Simulation summary

bare Si(001)-2×1, band of the bend of SiH bonded to B, two Si and Sn (2 modes per cell) at the reacting site after the step BH3(g) → BH2* + H* (at the two atoms of one dimer (bare Si and bare Sn)), 2.4 nm² surface cell
functional: r²SCAN+rVV10
remark: the product may have lower forms
share of the assigned vibration in the band: 65 %

Ru(0001) with 0.25 ML of O in hcp hollows, (2×2), band of the umbrella of CH3 bonded to N (mixed with the antisymmetric deformation of CH3 bonded to N; 8 modes per cell) at the reacting site after the step Ti(NMe2)4 → Ti(NMe2)3* + NMe2*, 1.0 nm² surface cell
functional: r²SCAN+rVV10
remark: the product may have lower forms
share of the assigned vibration in the band: 79 %

low-cristobalite SiO₂(101) (single-silanol coverage: 4.9 nm⁻²), band of the skeletal bend at CH bonded to two C and Ru (mixed with the antisymmetric Ru-C stretch of CH bonded to two C and Ru; the lower in wavenumber of 2 such; 2 modes per cell) at the reacting site before the step O-Ru(C5H5)* + H2O → O-Ru(OH)* + CpH (earlier: RuCp2 binds at O-H and loses Cp as CpH), 1.6 nm² surface cell
functional: r²SCAN+rVV10
share of the assigned vibration in the band: 59 %